Crystal	Space group	Functional	Remark	net magnetization [μB/atom]
Tl3PrS3	P2_1/m, #11	hybrid DFT (HSE06)	4f moments left out	0.0
Ag2CuAsSe4	I-4, #82	DFT (r2SCAN)	-	0.0
cubic perovskite BaTiO3	-	hybrid DFT (HSE06)	-	0.0
Al5As3S3	Pmm2	DFT (r2SCAN)	-	0.0
ordered KSb0.5As0.5	P2_1/c, #14	r2SCAN+rVV10	-	0.0
Co4Ga3Ge	Im-3m, #229	DFT (r2SCAN)	the magnetic order is undecided	0.0
Y4S5	I4/m, #87	r2SCAN+rVV10	-	0.0
CaRhBe	P4/nmm, #129	vdW-DF3-opt2	-	0.0
Au4Al3	I4/mmm, #139	DFT (r2SCAN)	-	0.0
La2TeS2	P-3m1, #164	HSE06+D3	-	0.0
Bi3Cu2Sb3O14	R-3m, #166	r2SCAN+rVV10	the magnetic order is undecided	0.1
Ga2SiTe	P-4m2, #115	hybrid DFT (HSE06)	-	0.0
Sr5Mn5O13	P4/m, #83	DFT (r2SCAN)	-	0.0
CsMg4P3	P4/mmm, #123	HSEsol	-	0.0
La3Au4Si4	Immm	r2SCAN+rVV10	-	0.0
SrV2O5	Pmmn, #59	DFT (r2SCAN)	-	0.0